First-principles data

When a two-dimensional (2D) nanosheet of LaFI$_2$ in P6$_3$/mmc (1 layer thick) is calculated with HSE06+D3, the theoretical E$_{gap}$ is 3.8 eV.
We ran PBEsol on Sc5Sb3AsS in Imm2 and found that its theoretical E$_{gap}$ is 0.0 eV.
When BaWN$_3$ (0 1 0) in C2/m (7.7 Å thick) is calculated with TASK, the theoretical E$_{gap}$ is 1.5 eV.
We ran HSE06 on ordered Hg$_{0.5}$Zn$_{0.5}$S in Pmn2$_1$ and found that its theoretical E$_{gap}$ is 1.5 eV.